Calculated properties

Crystal, Symmetry, Case, measured, Functional, Remark, Result
Al4CO4, Cmc21, +0.5% uniaxial strain along [100], "unstrained Al4CO4 (orthorhombic): refractive index = 1.985 (at 589 nm, least principal value)", HSE06+BSE, -, power reflection coefficient at 589 nm 9.904 %; index of refraction at 589 nm 1.919
Ca₂IrAlO₆, #12, in the unit cell of Ca₂IrGaO₆, -, GGA-PBEsol, doubtful, power reflection coefficient at 589 nm 15.82 %; index of refraction at 589 nm 1.895; extinction coefficient κ (λ = 589 nm) 0.789; index of refraction at 193 nm 2.294; extinction coefficient κ (λ = 193 nm) 0.707